{"compound": "LiLaRu2O6", "space_group": "P4/mmm", "system": "under an applied pressure of 5 GPa", "method": "PBE", "density of states within about 0.2 eV of the Fermi level [states/eV per atom]": 0.686}
{"compound": "PbSn", "space_group": "R-3m", "system": "biaxial ε_∥ = -3%, (10-10) plane", "method": "PBEsol", "density of states within about 0.2 eV of the Fermi level [states/eV per atom]": 0.509, "mean Fermi velocity [10⁵ m/s]": 13.68, "mean in-plane stress, positive in tension [GPa]": -1.046}
{"compound": "Sr2NbWO6", "space_group": "P4/m", "system": "under an applied pressure of 8 GPa", "method": "LDA", "density of states within about 0.2 eV of the Fermi level [states/eV per atom]": 0.230}
{"compound": "Sr2HfRuO6", "space_group": "C2/m", "system": "+4.5% (001) biaxial strain, out-of-plane dimension fixed", "method": "vdW-DF-cx", "density of states within about 0.2 eV of the Fermi level [states/eV per atom]": 0.313, "spin polarisation near the Fermi level [%]": -96.61, "largest spin moment on one atom [μB]": 1.388}
{"compound": "Pb2ZrTaO6", "space_group": "P4/mmm", "system": "-2.25% biaxial strain in the (001) plane", "method": "PBEsol", "density of states within about 0.2 eV of the Fermi level [states/eV per atom]": 0.418, "energy relative to the unstrained cell [meV/atom]": 18.69, "mean in-plane stress, positive in tension [GPa]": -9.741}
{"compound": "Cr3MoN2", "space_group": "Imm2", "method": "LDA", "density of states within about 0.2 eV of the Fermi level [states/eV per atom]": 0.728}
{"compound": "Ru2Si", "space_group": "P6_3/mmc", "system": "under an applied pressure of 3 GPa", "method": "LDA", "density of states within about 0.2 eV of the Fermi level [states/eV per atom]": 1.381, "largest spin moment on one atom [μB]": 0.000}
{"compound": "HfNiGe2", "space_group": "Pmc2_1", "system": "biaxial ε_∥ = +1.5%, (001) plane", "method": "PBE", "density of states within about 0.2 eV of the Fermi level [states/eV per atom]": 0.560, "energy relative to the unstrained cell [meV/atom]": 3.642, "mean in-plane stress, positive in tension [GPa]": 2.237}